{"formula": "bixbyite In2O3", "sg": "Ia-3", "case": "Na on In's site, on the In site with 6 O neighbours at a mean 2.19 Å, net spin 1 μB at charge +1 and 0 μB at charge 0", "xc": "hybrid DFT (HSE06)", "remark": "the same atoms are lower as another defect; the carrier changes its orbital on the way; such barriers missed their lab check, and real ones can be far lower", "ΔEb for electron capture, q = +1 (classical, from potential energy curves along the configuration coordinate) [eV]": 0.19}